| Crystal | Space group | Case | Theory | Remark | Result | observed |
|---|---|---|---|---|---|---|
| PtO2 | Pa-3, #205 | - | DFT (r2SCAN) | - | unit-cell parameter a 4.932 Å; calculated density 12.57 g/cm3; average nearest-neighbor distance 2.016 Å; min. internuclear distance 2.016 Å | PtO2 (P-3m1): density = 10.2 g/cm³ |
| Rh2Cu5 | P-1, #2 | - | r²SCAN+SOC | - | average DOS within approximately ±0.4 eV of the Fermi level 0.913 states/eV per atom | - |
| CsCrTe2 | R-3m, #166 | (11-20) facet, t_film = 8.3 Å | hybrid DFT (HSE06) | - | highest spin moment of any atom 3.603 μB | - |
| PtMn | P4/mmm, #123 | - | DFT-LDA | - | average DOS within approximately ±0.4 eV of the Fermi level 0.781 states/eV per atom; highest spin moment of any atom 3.223 μB | ordered moment = 4.3 μB (tetragonal, for Mn, 290 K) |
| YSc3In2N6 | Amm2, #38 | neutral N vacancy (next to 1 In and 5 Sc), 24-atom supercell, referenced to the pure elements | DFT (r2SCAN) | - | formation enthalpy 3.76 eV | - |
| ScHf2Zr4 | R-3m, #166 | (11-20) facet, t_film = 7.9 Å | hybrid DFT (HSE06) | doubtful: it includes the strain energy of another functional's geometry | E_surf 1.74 J/m2 | - |
| hexagonal TaB2 | - | Ti at the Ta position, 1-in-8 replacement | DFT-LDA | - | average DOS within approximately ±0.4 eV of the Fermi level 0.306 states/eV per atom | - |
| InB2P2As | P3m1, #156 | (11-20) facet, t_film = 3.5 Å | DFT (PBEsol) | - | ionization potential (IP) 5.51 eV | - |
| ScGaAl | Pnma, #62 | (001) facet, t_film = 7.9 Å | BEEF-vdW | doubtful: it includes the strain energy of another functional's geometry | E_surf 1.34 J/m2 | - |
| Ru2Co3 | - | (001) film, about 13 Å thick ({110} on the underlying cubic axes) | v2-sregTM | - | total magnetic moment per atom 1.05 μ_B/atom | - |
| YPd6Al | P4/mmm, #123 | neutral Y vacancy, 32 atoms/cell | hybrid DFT (HSE06) | - | average DOS within approximately ±0.4 eV of the Fermi level 0.515 states/eV per atom | - |
| TlAuSe | C2/m, #12 | Bi at the Se position, 1-in-12 replacement | DFT (r2SCAN) | - | substitution energy E_sub 1.51 eV | - |
| Pt5Cu | C2/m | (110) surface, 5.3 Å film | hybrid DFT (HSE06) | - | average DOS within approximately ±0.2 eV of the Fermi level 0.780 states/eV per atom | - |
| BaSrPdAg | F-43m, #216 | neutral Sr vacancy, 32 atoms/cell | DFT (PBEsol) | - | average DOS within approximately ±0.4 eV of the Fermi level 0.457 states/eV per atom | - |
| SrIrGe3 | I4mm, #107 | - | SG4 | doubtful: it includes the strain energy of another functional's geometry | E_f -0.60 eV/atom | - |
| Ag4In4Te3Se5 | P1 | - | PET-OMat-S (machine-learned potential) | - | Hill shear modulus 13.21 GPa; Young's modulus (Voigt–Reuss–Hill average) 35.70 GPa; highest zone-center phonon frequency of the computed cell 187.7 cm⁻¹; excess enthalpy over a mechanical mixture of Pna21 AgInSe2 and Pna21 AgInTe2 8.559 meV/atom; Poisson's ratio (Hill) 0.352; isotropic aggregate V_P 3.223 km s⁻¹ | - |
| Cu3GeTe4 | I-42m, #121 | neutral He interstitial, 32 atoms/cell | DFT (PBEsol) | - | average DOS within approximately ±0.4 eV of the Fermi level 0.397 states/eV per atom | - |
| FrAsTeO6 | P312, #149 | F at the O position, 1-in-18 replacement | LMBJ | - | calculated largest energy gap near the Fermi level 1.833 eV; calculated occupied-unoccupied gap 1.756 eV | - |
| Pd8Si2P | C2/m, #12 | (110) facet, t_film = 7.7 Å | DFT (r2SCAN) | - | average nearest-neighbor distance 2.354 Å; film thickness measured between the outermost atomic centers 7.219 Å; min. internuclear distance 2.316 Å | - |
| Nb2PtPd9 | P4/mmm, #123 | Au at the Pd position (site 3 of 4), 1-in-18 replacement | hybrid DFT (HSE06) | - | average DOS within approximately ±0.4 eV of the Fermi level 0.403 states/eV per atom | - |
| Ca2SnTe3 | P-3m1, #164 | (11-20) facet, t_film = 6.7 Å | DFT (PBEsol) | - | ionization potential (IP) 3.90 eV | - |
| CuI2Br | P2_1/m, #11 | - | DFT (r2SCAN) | - | unit-cell parameter a 4.120 Å; b 12.12 Å; c lattice constant 5.379 Å; calculated density 5.044 g/cm3; average nearest-neighbor distance 2.505 Å; lattice angle β of the conventional cell 103.2 deg | - |
| La2Rh3AuGa4 | P-4m2 | - | HSEsol | - | average DOS within approximately ±0.4 eV of the Fermi level 0.609 states/eV per atom | - |
| CdZn4Se2Te3 | Cm, #8 | Bi at the Te position (next to 3 Cd and 1 Zn), 1-in-9 replacement | DFT (PBEsol) | - | substitution energy E_sub 1.68 eV | - |
| NbVMn2 | P4/mmm, #123 | (110) facet, t_film = 4.1 Å | SevenNet-0 (machine-learned potential) | - | E_surf 2.53 J/m2 | - |
| LaAuAl | Imm2 | (100) surface, 6.9 Å film | DFT (PBEsol) | - | E_surf 1.26 J/m2 | - |
| Pd3CuGa2 | P4/mmm, #123 | (110) facet, t_film = 8.9 Å | hybrid DFT (HSE06) | - | work function φ 4.77 eV | - |
| TaMn2Cr3 | Amm2 | - | DFT (PBEsol) | - | E_f 0.01 eV/atom | - |
| YNiZnSi2 | I-4m2, #119 | (100) facet, t_film = 5.9 Å | DFT-LDA | - | average DOS within approximately ±0.2 eV of the Fermi level 0.621 states/eV per atom | - |
| Zr3Pd2Zn7 | C2/m, #12 | Y at the Zr position (15-fold site), 1-in-9 replacement | r²SCAN+SOC | doubtful: it includes the strain energy of another functional's geometry | substitution energy E_sub -0.05 eV | - |
| SrCaNF | R3m, #160 | (11-20) facet, t_film = 5.4 Å | DFT (r2SCAN) | - | electron affinity 1.99 eV | - |
| Ba2AgIn7 | C222 | Zn substituting for In (site 1 of 5), 1 in 21 | DFT (r2SCAN) | - | substitution energy E_sub 0.31 eV | - |